crystal	case	method	remark	lg K for complex formation at 25 °C
[Au(C3H4N2)(OH)](aq) + C3H3N2⁻(aq) ⇌ [Au(C3H3N2)2]⁻(aq) + H2O	ligand, in any protonation state: pyrazole	ωB97M-V/C-PCM//B3LYP-D4 with no outer waters	the same calculation in ωB97M-V/SMD missed its lab check	14.7
the aqueous equilibrium [Ge(H2O)4]²⁺ + H2PO4⁻ ⇌ [Ge(H2PO4)(H2O)3]⁺ + H2O	ligand, in any protonation state: phosphate	ωB97M-V/C-PCM//B3LYP-D4 with no outer waters	the same calculation in ωB97M-V/SMD missed its lab check	19.8
aqueous-phase conversion of [Ti(H2O)6]³⁺ to [Ti(C6H4O2)(H2O)4]⁺ by uptake of C6H4O2²⁻ and loss of 2 H2O	ligand, in any protonation state: catecholate	r2SCAN-D4/SMD//B3LYP-D4 with no outer waters	the same calculation in ωB97M-V/SMD missed its lab check; the method's mean absolute error on like measurements is 10.1 log units	43.1
reaction [Ir(H2O)6]³⁺ + C2H3N3 ⇌ [Ir(C2H3N3)(H2O)5]³⁺ + H2O in aqueous solution	ligand, in any protonation state: 1,2,4-triazole	PBE0-D3(BJ)/SMD//B3LYP-D4 with 12 explicit outer waters	the same calculation in ωB97M-V/SMD missed its lab check; the method's mean absolute error on like measurements is 3.3 log units	11.7